formula; theory; shortest Os-C bond length (center to ligand) [Å]; longest Os–C distance from central atom to ligand [Å]; central Os atomic charge from intrinsic atomic orbitals [e]; Bader charge of the central Os atom [e]
gaseous Os(CO)3; PBE0-D3(BJ); 1.805; 1.913; 0.20; 0.64